Measurements on Mo2C (phase not stated) find a work function of 4.74 eV. Calculations on a (210)-oriented dimolybdenum carbide surface (#58) with r2SCAN yield a work function of 4.58 eV. Calculations on 2H-copper scandium oxide with r2SCAN+U yield a shear modulus of 47.4 GPa and a Young's modulus of 128 GPa. With r2SCANh, we obtain for Ca$_{23}$PdSn$_4$O$_{32}$ (calcium palladium tin oxide) (#10) a formation energy of -2.86 eV/atom. Calculations on Ag$_2$SnTeSe$_2$ (#36) with r2SCAN+rVV10 yield a volume of 29.2 Å³/atom. Calculations on intermetallic Na$_3$Pd$_{12}$Ag (#229) with r2SCAN yield a shear modulus of 36 GPa and a Young's modulus of 99 GPa. With r2SCAN+rVV10, we obtain for a (110)-oriented Ga$_2$Te$_2$S surface (#9) (remark: may be polar) a surface energy of 0.56 J/m2. Calculations on Sc2HfTaRu4 (R-3m) with r2SCAN yield a volume of 16.2 Å³/atom. Calculations on Tl$_4$Sr$_8$PdNb$_{11}$O$_{39}$F (#75) with r2SCANh yield a formation energy of -2.83 eV/atom. With r2SCAN, we obtain for a (110)-oriented chalcopyrite lithium indium telluride surface an ionization energy of 5.85 eV. With r2SCAN+rVV10, we obtain for Mg2HgZnTe4 (I-42m) (face: (0 0 1)) a share of the equilibrium shape on {001} of 14 %. Calculations on CsNaUS$_3$ (cesium sodium uranium sulfide) (#63) with r2SCAN+rVV10 yield a net magnetic moment of 0.00 μB/atom. With PBEsol, we obtain for Mg3Al2Ge3As8 (I-43m) a density of 4.02 g/cm³ and an energy above competing phases of 71 meV/atom. With r2SCAN, we obtain for Ni$_2$Th$_7$O$_{12}$ (nickel thorium oxide) (#164) a density of 10.02 g/cm³, an energy above competing phases of 59 meV/atom and a cohesive energy of 7.64 eV/atom. With r2SCAN, we obtain for the (10-11) surface of La2Pd6B (R-3m) a surface energy of 1.01 J/m2. Calculations on ferrotapiolite (iron(II) tantalate) with r2SCAN+U yield a net magnetic moment of 0.00 μB/atom. When Fe2SiO4 (Fd-3m) is measured, the formation enthalpy is -351.9 kcal/mol (spinel). Calculations on ferrous orthosilicate spinel with HSE06 yield a formation energy of -2.15 eV/atom. With r2SCAN+rVV10, we obtain for a neutral vacant As site in RuAsSe (#14) a change of the net moment by a vacancy of 0.00 μB. Calculations on Mg26SnAs18 (R-3m) with r2SCAN+rVV10 yield a density of 3.64 g/cm³, an energy above competing phases of 33 meV/atom and a cohesive energy of 3.07 eV/atom. Calculations on a neutral S vacancy in Cu2Th3S7 (P21/c) (S-rich) with r2SCAN yield a formation energy of 3.11 eV. Calculations on Ag2MnCrSe4 (R3m) with r2SCAN (remark: the magnetic order is undecided) yield a largest atomic moment of 3.95 μB, a magnetisation of 0.47 T, a size of the spin polarisation at Fermi level of 100 % and a lead of parallel spins over the best other order of 1 meV per magnetic atom. With r2SCAN, we obtain for BeMoN$_2$ (beryllium molybdenum nitride) (#186) a bulk modulus of 291 GPa. Calculations on ZrMoO$_4$ (zirconium molybdenum oxide) (#141) with r2SCAN+U yield a largest atomic moment of 1.31 μB, a magnetisation of 0.37 T and a lead of parallel spins over the best other order of 1 meV per magnetic atom. Calculations on Mg2ScAlO5 (R3m) with r2SCAN yield a net magnetic moment of 0.00 μB/atom. With HISS, we obtain for Mg$_3$ZnS$_4$ (magnesium zinc sulfide) (#31) a calculated band gap by HISS of 4.82 eV and a calculated excess of the least direct gap over the band gap by HISS of 0.00 eV.